a-InGaZnO4 obtained at a quenching rate of 270 K ps⁻¹, O atom (of a hydroxyl; neighbours Zn at 1.98 Å (which has 4 O), Zn at 1.99 Å (5 O), In at 2.13 Å (5 O); H at 1.030 Å; 1.03 Å from the defect) at interstitial H (charge +1; as a hydroxyl; nearest metals Zn at 2.4 Å, Zn at 2.5 Å, Zn at 2.6 Å, Ga at 2.6 Å and In at 2.6 Å), broadening of 1 eV, energy axis shifted so the ZnO peak matches experiment | r2SCAN with half a core hole (remark: not checked against measurements; a learned potential made the glass) | O K-edge absorption cross section at the 1st of 2 peaks 0.68 Mb | O K-edge XAS intensity at the top of peak 2 of 2 (as a cross section) 1.66 Mb